compound, space group, functional, result
rhombohedral Fe8MgY3, R3m, DFT-r2SCAN, formation energy 0.06 eV/atom
monoclinic BaGeS3, P21/c, r2SCAN+rVV10, distance to the next valence band 0.09 eV
Li2IrCl6, Pnnm, DFT-r2SCAN, electron effective mass 1.90 m_e
trigonal Ba3In4Sr2, P-3m1, DFT-r2SCAN, formation energy -0.47 eV/atom
orthorhombic In4NiRhSc2, Amm2, DFT-r2SCAN, formation energy -0.53 eV/atom
Zr2Ni9Zn, P4/mmm, DFT-r2SCAN, magnetic moment 0.10 μB/atom
LaRhPdSnSb, P4/nmm, DFT-r2SCAN, formation energy -0.92 eV/atom
tetragonal AlNi4Sc5, P4/mmm, DFT-r2SCAN, reflectance (450 nm) 40 %; reflectance (550 nm) 40 %; reflectance (633 nm) 40 %; reflectance (650 nm) 41 %